## H-covered (000-1) surface of the 4H polytype of SiC, with bilayer steps, reaction H* + H* → H2(g) (recombinative desorption) at an atom of a step's edge and a top atom bonded to it (Si-H and C-H), 2.62 nm² supercell
ωB97M-V//r2SCAN+rVV10 results
remark: r2SCAN+rVV10 missed its lab check on barriers
activation barrier: 3.64 eV
reverse barrier (from the adsorbed products): 0.70 eV

## tetragonal PbTiO3 (P4mm, #99), silicon-for-titanium substitution
DFT (r2SCAN) results
remark: this charge state isn't settled
Bader charge of the Si atom (defect charge +2): 3.28 e

## added fluorine atom in amorphous Ta4N5, averaged over cells, excluding ZPE
PBEsol on rescaled r2SCAN geometries results
remark: not checked against measurements; a most stable site has a host atom moved to another place, and a lower one may have been missed; an unconverged hop may be higher; for H in metallic glasses such barriers are mostly above the measured ones; a learned potential made the glass
activation energy of diffusion: 2.97 eV

## HfZrO4 (Pc), N on O's site, polar orthorhombic phase, Hf and Zr in alternate (001) planes, charge 0, spin 1/2, on the O site with 2 Hf and 1 Zr at a mean 2.11 Å, about C1 symmetry, nucleus: O with 2 Zr at 2.03 to 2.15 Å and 1 Hf at 2.13 Å, 2.82 Å from the atom with the most spin
DD-PBE0 on HSE06 geometries results
remark: this charge is never the stable one
isotropic ¹⁷O hyperfine coupling a: -9.12 MHz
axial ¹⁷O hyperfine coupling b (A∥ = a + 2b): -4.24 MHz
quadrupole coupling eQVzz/h of ¹⁷O: 1.76 MHz
net spin on the atom (in its Voronoi cell): 0.024 electrons

## H2O adsorption on the bare alpha-quartz SiO2(0001) slab capped by siloxane bridges, adsorbed as the whole molecule, 0.70 per square nanometre
r2SCAN+rVV10 results
shortest nonbonded distance from adsorbate H to surface O: 2.43 Å
largest change in O-H bond length on adsorption: 0.002 Å

## clean molybdenum (110) surface, MoCl5 adsorbed on a full inhibitor layer of butanal (bound by butanal → C4H7O* + ½ H2; 5.9 per nm²), surface cell area 1.54 nm²
transition-state theory on r2SCAN+rVV10 results
remark: not checked against measurements; each molecule is taken to wait as the bound ion; it binds more strongly between the inhibitors; the adsorbed precursor is ionized, so this holds only at about one per cell; with estimated vibrations
Arrhenius activation energy of molecular desorption (400 °C): 1.54 eV
log10 of the prefactor of molecular desorption in s⁻¹ (400 °C): 16.8
log10 of the rate constant of molecular desorption in s⁻¹ (250 °C): 1.9
log10 of the rate constant of molecular desorption in s⁻¹ (400 °C): 5.3
log10 of the rate constant of molecular desorption in s⁻¹ (550 °C): 7.4

## initially bare wurtzite ZnO(10-10) with 4.5 O/nm² each replaced by 2 Br, 1.34 nm² supercell
r2SCAN+rVV10 results
remark: a rebuilt layer, which a real surface needn't reach; from a provisional projection
mean Br-Zn ICOHP (added Br bonded to 2 Zn): -1.75 eV
mean Br-Zn bond order ICOBI (added Br bonded to 2 Zn): 0.28

## a-InGaZnO4 (cooling rate 3 K/ps), In atom (neighbours O at 2.13, 2.13, 2.22 and 2.28 Å; H at 1.77 Å; nearest metal Zn at 3.19 Å; 1.77 Å from the defect) at an O vacancy holding one H (charge -1; as H on metal; the missing O was bonded to 1 In, 1 Ga and 2 Zn; nearest metals Ga at 1.7 Å, Zn at 1.9 Å, In at 2.4 Å, Zn at 2.5 Å and Ga at 3.5 Å)
HSE06 on r2SCAN geometries results
remark: such values missed their lab check, which had only other elements; a learned potential made the glass; it may ionize in a larger cell; metals trap two of the electrons, and in HSE06 such forms are almost never as stable as charge +1
quadrupole coupling C_Q of ¹¹⁵In: 325 MHz
field-gradient asymmetry η: 0.20